| Compound | Space group | System | Method | Remark | Energy of substitution [eV] |
|---|---|---|---|---|---|
| Al2BInP4 | Amm2 | substitutional beryllium on the boron site (Be_B), sublattice concentration 1/4 | PBEsol | - | -1.19 |
| InPd5 | R32 | substitutional silver on the palladium site (Ag_Pd) (next to 2 In and 10 Pd), sublattice concentration 1/20 | PET-OMAD-S (machine-learned potential) | - | 0.13 |
| C2CaMnO6 | R-3 | substitutional iron on the manganese site (Fe_Mn), sublattice concentration 1/4 | r2SCAN | doubtful: two programs disagree under PBEsol | 1.90 |
| tetragonal Mo5Si3 | I4/mcm | Al substituting for Si (next to 8 Mo and 2 Si), 1 in 18 | r2SCAN-L | doubtful: it includes the strain energy of another functional's geometry | 0.28 |
| Y2VO5 | C2/c | S substituting for O (site 2 of 5), 1 in 20 | WC | doubtful: it includes the strain energy of another functional's geometry | 2.87 |
| AlPd9Zr2 | P4/mmm | substitutional hafnium on the zirconium site (Hf_Zr), sublattice concentration 1/4 | HSE06 | - | -0.15 |
| Ge2InO7Sc | C2 | substitutional zirconium on the scandium site (Zr_Sc), sublattice concentration 1/4 | r2SCAN | - | 1.60 |
| Ba2O3Zn | C2/c | substitutional yttrium on the barium site (Y_Ba) (site 1 of 2), sublattice concentration 1/8 | r2SCAN | - | 0.33 |
| GeHfN2O | Cm | substitutional antimony on the nitrogen site (Sb_N) (next to 2 Ge and 1 Hf), sublattice concentration 1/14 | SCAN+rVV10 | doubtful: it includes the strain energy of another functional's geometry | 1.94 |
| Au4In3Sn3 | P3m1 | substitutional copper on the gold site (Cu_Au) (site 1 of 4), sublattice concentration 1/12 | r2SCAN+SOC | doubtful: it includes the strain energy of another functional's geometry | 0.59 |
| Ga2InSe2Te | P3m1 | substitutional bismuth on the tellurium site (Bi_Te) (site 2 of 2), sublattice concentration 1/8 | r2SCAN+D3(BJ) | - | 1.58 |
| AlAs3Ga6P4 | Imm2 | substitutional tin on the phosphorus site (Sn_P) (site 2 of 4), sublattice concentration 1/8 | HSE06 | doubtful | 2.22 |